DFT results

SnB<sub>4</sub>S<sub>7</sub> (Pmn2<sub>1</sub>, #31); r2SCAN; electrons per atom (filled shells, Sn 5s) 1.9; band centre from the valence band top (filled shells, Sn 5s) -5.08 eV; electrons per atom (filled shells, Sn 5p) 1.6; electrons per atom (filled shells, B 2p) 2.3; electrons per atom (filled shells, S 3p) 4.3; band centre from the valence band top (filled shells, S 3p) -3.68 eV
LaNi2Ga3 (P6/mmm); r2SCAN; electrons per atom (filled shells, Ga 4s) 1.1; band centre from the Fermi level (filled shells, Ga 4s) -6.86 eV; electrons per atom (filled shells, Ga 4p) 2.3; band centre from the Fermi level (filled shells, Ga 4p) -3.52 eV
Pt<sub>5</sub>HgP (P4/mmm, #123); r2SCAN; electrons per atom (filled shells, Pt 5d) 9.0; band centre from the Fermi level (filled shells, Pt 5d) -3.11 eV; electrons per atom (filled shells, Hg 5d) 9.9; band centre from the Fermi level (filled shells, Hg 5d) -7.30 eV; electrons per atom (filled shells, P 3p) 3.4; band centre from the Fermi level (filled shells, P 3p) -6.24 eV
GdNpO<sub>4</sub> (P4/mmm, #123); r²SCAN+U; electrons per atom (filled shells, Np 5f) 3.5; band centre from the valence band top (filled shells, Np 5f) -1.51 eV; electrons per atom (filled shells, O 2p) 4.7; band centre from the valence band top (filled shells, O 2p) -2.75 eV